RbMnCl$_3$ in P4/mbm, no. 127 / r2SCAN meta-GGA (remark: not the ground state) / magnetic moment: 1.0 μB/atom
Fe5Co4Ni in P4/m, (101) surface, 10.3 Å film / HSEsol / magnetic moment: 2.4 μB/atom
CoNi$_5$ in Cmmm, no. 65 / r²SCAN+rVV10 / magnetic moment: 0.9 μB/atom
K2RuCl4Br2 in I4/mmm, No. 139 / TM / magnetic moment: 0.2 μB/atom
IrCo$_5$ in Cm, no. 8, (010) facet, thickness t = 7.6 Å / vdW-DF-cx / magnetic moment: 1.5 μB/atom
VSe$_5$ in Cmcm, no. 63, atomically thin sheet, 2-layer / r²SCAN+D3(BJ) / magnetic moment: 0.2 μB/atom
YMnFeGe$_2$, thin (100)-oriented layer, thickness ≈ 8 Å / DFT (PBEsol) / magnetic moment: 0.7 μB/atom
Mn$_3$Co$_5$Ni$_2$ in P4/mmm, no. 123, (110) facet, thickness t = 3.4 Å / PBEsol+SOC (remark: not the ground state) / magnetic moment: 2.1 μB/atom